Computed values

LAK on r²SCAN geometries predicts that an O atom (bonded to 4 In; 3.28 Å from the defect) at an O vacancy with one H 3.3 Å away (charge -1; as H on metal; the missing O was bonded to 3 In; the metals nearest to the vacant site are In at 1.4 Å, In at 1.9 Å, In at 2.3 Å, In at 3.1 Å and In at 3.8 Å) in non-crystalline In₂O₃ (remark: such values missed their lab check; a learned potential made the glass; metals trap two of the electrons, and in HSE06 such forms are almost never as stable as charge +1) has a ¹⁷O NMR quadrupolar coupling parameter C_Q of 3.59 MHz.

harmonic transition-state theory on rev-vdW-DF2 predicts that the reaction Ru(C6H6)(chd)* → Ru(cyclo[CH2CHCHCHCHCH])(C6H6)* + H* on Ru(10-11) (chd: 1,3-cyclohexadiene) (remark: this method missed its lab check on barriers; an adsorbate's ring lies on the surface, and has nearly left its metal) has a common logarithm of the rate constant of the back reaction in s⁻¹ per site, at 300 °C and unit coverages of -25.0.

detailed balance with unit sticking on optB88-vdW//rev-vdW-DF2 gives Ni(tmeda)Cl2 adsorbed on Al-terminated NiAl(100) (tmeda: tetramethylethylenediamine) (remark: the same calculation in rev-vdW-DF2 missed its lab check on binding energies; some starts fell apart, so it may be short-lived) a common logarithm of the desorption rate coefficient k_des in s⁻¹ at 200 °C of -38.3, a common logarithm of the desorption rate coefficient k_des in s⁻¹ at 300 °C of -28.6 and a common logarithm of the desorption rate coefficient k_des in s⁻¹ at 400 °C of -21.8.

HISS gives V_O near the interface of orthorhombic HfO₂ with its (100) face on amorphous SiO₂ (4.5 Å into the orthorhombic HfO2 from interface 1, at a site bonded to 3 Hf, Fermi level at the VBM of orthorhombic HfO2, against O2 molecules) (remark: one site in one model; a nearby site is lower; a lower state of another sort isn't counted; not checked against measurements) a ΔEf, charge state +2 of -2.51 eV.

DD-RSH-CAM + a hydrogenic model with r²SCAN's band mass predicts that an interstitial copper atom in zinc-blende cadmium(II) telluride (remark: a lower state may be missing; spin-orbit coupling matters here, and is left out; less sure for a partly filled d or f shell; this method missed its lab check) has a (0/1+) thermodynamic transition level above the valence band edge of 1.95 eV and a (0/1+) thermodynamic transition level below the conduction band edge of 0.01 eV.

r²SCAN on r²SCAN+rVV10 geometries predicts that a surface Ta atom (bonded to 3 N, and to 2 C, O and Mo of the adsorbate; level with the adsorbate-free surface's top heavy atom) beside reacted Mo(CO)6 (split into C5MoO5 (on Ta) and CO (on Ta)) on bare θ-TaN(0001), ending in Ta (at a coverage of 1.12/nm²) (remark: the surface is metastable, as it has a lower form; other products may be lower) has an initial-state Bader charge of Ta (no core hole) of 1.56 e and a Bader charge on core-ionised Ta, counting the hole's positive charge of 1.08 e.

HSE06 ΔSCF gives an O atom (bonded to 1 Si at 1.62 Å and 1 Hf at 1.95 Å with an angle of 144°; 4.9 Å from the defect's centre; 2.0 Å into the amorphous SiO2 from the SiO2/HfO2 interface nearest the channel's upper face) at an O vacancy (charge 0; 0.6 Å into the amorphous SiO2 from the SiO2/HfO2 interface nearest the channel's upper face) in a stack of HfO2/SiO2 on Si(110) (remark: atoms' shifts narrowly missed their lab check; one small model of the interface) a XPS binding-energy shift of O 1s from the same atom's defect-free value of -0.10 eV.

RPBE on r²SCAN geometries gives vacancy-assisted antimony migration in titanium trialuminide (space group I4/mmm, no. 139) (occupying the Al lattice site, associated with a missing Al atom) (remark: not checked against measurements; an upper bound; activation energies built on it missed their lab check) an Em in the (001) plane of 0.93 eV, an upper bound on the 3D migration barrier of 1.61 eV and a highest saddle-point energy for solute jumps, relative to the most stable solute–vacancy pair of 0.78 eV.

DFT (r2SCAN) gives Co at the Σ5 (001) twist grain boundary in fcc Ir (substituting for Ir, 2.71 solute atoms per nm²) (remark: the functionals differ on the solute's moment) a magnetic moment of the Co solute of 1.86 μ_B.

BEEF-vdW on rescaled rev-vdW-DF2 geometries predicts that Pd replacing one Rh atom at a depth of 0.8 Å in Si-terminated RhSi(011) (MnP structure) (b < a < c setting) (remark: the same calculation in rev-vdW-DF2 missed its lab check on pure metals) has a substitution energy of Pd for Rh relative to bulk Pd and bulk Rh of 0.28 eV and an E_segr from a like site at 3.3 Å depth to this site (negative if exothermic) of -0.22 eV.

r²SCAN+rVV10 gives the band of the antisymmetric deformation of CH3 bonded to Si (6 modes per cell) at the reacting site before the step O-SiMe3* + MoO2Cl2 → O-MoO2Cl* + SiMe3Cl (earlier: SiMe3(NMe2) binds at O-H and loses NMe2 as HNMe2) on α-cristobalite SiO₂(101) slab bearing 4.9 single silanols (≡Si-OH) per square nanometer of surface (1.6 nm² surface cell) (remark: such values missed their lab check in r2SCAN+rVV10) a min. harmonic freq. in the band of 1434 cm^-1, a highest harmonic frequency in the band of 1465 cm^-1, a harmonic vibrational wavenumber for light polarised along the surface normal of 1460 cm^-1 and an ω_harm (E ∥ surface) of 1448 cm^-1.

rev-vdW-DF2 on r²SCAN+rVV10 geometries predicts that the reaction Si-C + H2S → Si-SH + H-C of one molecule with one Si-C bond in amorphous silicon oxycarbide with 9% C and no H (modelled as Si42C10O64) (at one 1.88 Å bond picked as typical, with the attacked Si bonded to 2 O and 2 C, and the leaving C to 4 Si at angles of 87°, 109° and 139° to the bond) (remark: barely checked against measurements; the glass is a bond-switching model; probably about 0.2 eV too low, to judge by coupled cluster on molecules) has an E(TS) − E(free molecule) − E(empty glass) of 1.78 eV and an activation energy relative to the molecule's lowest-energy state next to the bond of 2.23 eV.